With r²SCAN+rVV10, we obtain for the band of the bend of SiH bonded to three Si (2 modes per cell) at the reacting site before the step N-H* + Hf(NEtMe)4 → N-Hf(NEtMe)3* + HNEtMe on (2×1)-reconstructed Si(100) surface with each dimer capped by one NH2 and one H and all NH2 on the same side of the row (slab model with a cell area of 1.2 nm²) a mean harmonic wavenumber weighted by IR intensity of 620 cm^-1 and a harmonic wavenumber ν̃ of the deuterated analogue (D instead of H) of 462 cm^-1.